First-principles data

formula; theory; remark; segregation energy referenced to the solute's lowest-energy site in bulk Ru (negative values favor segregation) [eV]
Co diffusion along the (21-31) twin boundary in hcp Ru; DFT (PBEsol); the same calculation in r2SCAN missed its lab check; -0.50